## hexagonal ZrHf3N4 in No. 194
r²SCAN results
magnetic moment: 0.00 μB/atom

## cubic CoCu2O4 in No. 227
r2SCAN+U results
magnetic moment: 0.14 μB/atom

## cubic Ni4Cu3NaO12 in No. 204
r²SCAN results
magnetic moment: 0.10 μB/atom

## monoclinic Ca3Sr5Si4 in No. 6
LAK results
magnetic moment: 0.00 μB/atom

## monoclinic La2C2F in No. 12
r2SCAN+rVV10 results
magnetic moment: 0.00 μB/atom

## Ruddlesden–Popper Ti2Sr3O7 in No. 139
r²SCAN results
magnetic moment: 0.00 μB/atom

## V3W2 in P42/mnm
r²SCAN results
magnetic moment: 0.00 μB/atom

## orthorhombic WVHf in No. 74
r²SCAN results
magnetic moment: 0.00 μB/atom

## cubic ReMoV2 in No. 225
r²SCAN results
magnetic moment: 0.00 μB/atom

## Sn4TeSe3 in Pm
r2SCAN+rVV10 results
magnetic moment: 0.00 μB/atom

## rhombohedral Be15Co8Hf6 in No. 160
r²SCAN results
magnetic moment: 0.00 μB/atom

## huanzalaite (WMgO4)
r2SCAN+U results
magnetic moment: 0.00 μB/atom